Computed values

Q: What does PBEsol give for a (010)-oriented anticotunnite Rb2S surface (film thickness 10.1 Å)?
A: The IP is 2.9 eV.